{"formula": "Ta3TiMo2", "sg": "No. 123", "xc": "MACE-MPA-0 (machine-learned potential)", "bulk modulus [GPa]": 200}
{"formula": "Zr6Al2GaN3", "sg": "No. 12", "xc": "HSE06 hybrid DFT", "bulk modulus [GPa]": 151}
{"formula": "Ti2PtAl3", "sg": "No. 166", "xc": "EAM (force field)", "remark": "doubtful: it relaxed to a cell whose proportions differ from the given one's by over 8%", "bulk modulus [GPa]": 96}
{"formula": "V5Pb", "sg": "No. 65", "xc": "GGA-PBEsol", "bulk modulus [GPa]": 173}
{"formula": "TaNi2Si2", "sg": "No. 139", "xc": "HSE06 hybrid DFT", "bulk modulus [GPa]": 220}
{"formula": "PdPtAg10", "sg": "No. 12", "xc": "GGA-PBEsol", "bulk modulus [GPa]": 136}
{"formula": "Cs2Li2SSe", "sg": "No. 99", "xc": "GGA-PBEsol", "bulk modulus [GPa]": 22}
{"formula": "Hf4SbC2As", "sg": "No. 187", "xc": "MACE-MPA-0 (machine-learned potential)", "bulk modulus [GPa]": 167}
{"formula": "RbBiTe2", "sg": "No. 166", "xc": "GGA-PBEsol", "bulk modulus [GPa]": 28}
{"formula": "Sr3CaSiGeO8", "sg": "No. 5", "xc": "rigid-ion Morse (force field)", "bulk modulus [GPa]": 70}
{"formula": "Y2ScRh3Ni6", "sg": "C2/m", "xc": "GGA-PBEsol", "bulk modulus [GPa]": 158}
{"formula": "Y3Fe2Hg", "sg": "No. 123", "xc": "HSE06 hybrid DFT", "remark": "not the ground state; doubtful", "bulk modulus [GPa]": 62}
{"formula": "AgCd2InSe4", "sg": "No. 121", "xc": "PET-OMAD-S (machine-learned potential)", "bulk modulus [GPa]": 51}
{"formula": "CoNi2Ru", "sg": "No. 139", "xc": "SevenNet-0 (machine-learned potential)", "bulk modulus [GPa]": 224}
{"formula": "AuInI4", "sg": "No. 82", "xc": "GGA-PBEsol", "bulk modulus [GPa]": 8}
{"formula": "LaHf2CoIr", "sg": "Cmcm", "xc": "GGA-PBEsol", "bulk modulus [GPa]": 127}